Simulation summary

## TiAgAl2(100) (space group I-4m2), slab thickness = 9.7 Å
HSE06 results
density of states within about 0.2 eV of the Fermi level: 0.640 states/eV per atom

## ScHf4N4(001) (space group I4/m), slab thickness = 4.5 Å
PBEsol results
density of states within about 0.2 eV of the Fermi level: 0.383 states/eV per atom

## PdSn, (110)-oriented slab, ~10 Å thick, outermost Sn replaced by Ge
r2SCAN results
density of states within about 0.2 eV of the Fermi level: 0.372 states/eV per atom

## Cu3Sn (space group Pm-3m), (111) surface, 6.6 Å film
LDA results
remark: doubtful
density of states within about 0.2 eV of the Fermi level: 0.318 states/eV per atom

## La2Sc2BiSb (space group I4mm)
AM05 results
density of states within about 0.2 eV of the Fermi level: 1.468 states/eV per atom
shear modulus (Hill average): 31.23 GPa
Young's modulus (Hill average): 80.40 GPa
elastic constant C11: 93.76 GPa
elastic constant C12: 51.54 GPa
elastic constant C13: 40.44 GPa

## ScPd (space group Cmcm), (001) surface, 8.9 Å film
PBEsol results
density of states within about 0.2 eV of the Fermi level: 0.947 states/eV per atom

## Co2Ni3Al2 (space group C2/m)
r2SCAN results
density of states within about 0.2 eV of the Fermi level: 0.640 states/eV per atom
spin polarisation near the Fermi level: -44.49 %
largest spin moment on one atom: 1.750 μB

## LaIr(10-10) (space group P6_3/mmc), slab thickness = 3.8 Å
r2SCAN results
density of states within about 0.2 eV of the Fermi level: 0.780 states/eV per atom

## Y4RuPt3 (space group P4/mmm)
r2SCAN+SOC results
density of states within about 0.2 eV of the Fermi level: 0.413 states/eV per atom

## Sc2Zr2Ag(110) (space group I4/mmm), slab thickness = 4.5 Å
HSE06 results
remark: doubtful
density of states within about 0.2 eV of the Fermi level: 0.895 states/eV per atom

## ScAu2Zn2Ga(11-20) (space group P-3m1), slab thickness = 8.9 Å
PBEsol results
density of states within about 0.2 eV of the Fermi level: 0.411 states/eV per atom

## Ca2Rh(101) (space group I4/mcm), slab thickness = 4.6 Å
r2SCAN results
density of states within about 0.2 eV of the Fermi level: 0.597 states/eV per atom

## Ti2SnN(11-20) (space group R3m), slab thickness = 4.6 Å
LDA results
density of states within about 0.2 eV of the Fermi level: 0.702 states/eV per atom

## Ca4AuZn (space group P4/mmm)
rev-vdW-DF2 results
density of states within about 0.2 eV of the Fermi level: 0.845 states/eV per atom

## ordered ZrIn0.5Al0.5(100) (space group I-4m2), slab thickness = 4.1 Å
BLYP results
density of states within about 0.2 eV of the Fermi level: 0.825 states/eV per atom

## Nb2CN (space group Cmc21), (110) surface, 4.1 Å film
r2SCAN+SOC results
density of states within about 0.2 eV of the Fermi level: 0.586 states/eV per atom